crystal, system, functional, remark, computed VBM–CBM gap (counting any defect levels) [eV]
polar orthorhombic (space group No. 29) HfO2 co-substituted with La (3.12% of cation sites) and Y (3.12% of cation sites) plus compensating O-site vacancies (1.56% of O sites), "stress-free, one quasi-random Hf30LaYO63 cell", HSE06 on r2SCAN+rVV10 geometries, not checked against measurements, 5.0
"Hf0.5Zr0.5O2, tetragonal, S.G. P42/nmc, cation sites 6.25% Sr and 6.25% W", "stress-free, one quasi-random Hf14Zr14Sr2W2O64 cell", PBEsol, "not checked against measurements; the tetragonal cell is distorted, and is tetragonal only on average", 2.8
"(In, Gd)-codoped AlN in the rocksalt structure (16.7% and 16.7% of cation sites, respectively)", "stress-free, one quasi-random Al32In8Gd8N48 cell", LDA, the same calculation in HSE06 missed its lab check; 4f levels left out, 2.0